Computed values

r2SCAN+U run on O₇Ti₄ (space group P1) finished: shear modulus μ = 83 GPa, elastic modulus = 218 GPa
r2SCAN+U run on NiO₅Zn₄ (space group P1) finished: shear modulus μ = 25 GPa, elastic modulus = 72 GPa